First-principles data

Co₄FePt₃ (I4/mmm, no. 139), (001) biaxial strain, ε = +3% by PBE → net spin moment 1.42 Bohr magnetons per atom
LiNaNi₂O₃ (P2₁2₁2₁, no. 19) by r2SCAN → net spin moment 0.00 Bohr magnetons per atom
O₆PbRuSr₂ (I4/m, no. 87) by r2SCAN → net spin moment 0.23 Bohr magnetons per atom
Hf₂MoO₈Zr (Pmm2, no. 25) by PBEsol → net spin moment 0.17 Bohr magnetons per atom